Calculated properties

At the HSE06 on r2SCAN geometries level, an In atom (bonded to 5 O; 3.90 Å from the defect) at an O vacancy (charge 0; the missing O was bonded to 1 Ga and 2 Zn; nearest metals Zn at 1.4 Å, Zn at 1.6 Å, Ga at 1.6 Å, Zn at 3.5 Å and Ga at 3.6 Å) in low-density a-InGaZnO4 (ρ = 5.24 g/cm³) (remark: such values missed their lab check, which had only other elements; a learned potential made the glass) shows a quadrupole coupling C_Q of ¹¹⁵In of -209 MHz.